Computed values

FeNb2S6 in C2/m, sheet, 2 layers by GGA-PBEsol → DOS within ~0.2 eV of E_F 0.300 states/eV per atom, spin polarization around the Fermi energy -49.19 %, maximum site-projected spin moment 2.387 μB
lithium vanadium nitride (LiVN2) in I-42d, Hg incorporated on the Li sublattice, 1-in-8 replacement by SCAN+rVV10 (remark: doubtful: it includes the strain energy of another functional's geometry) → ΔE_sub 3.72 eV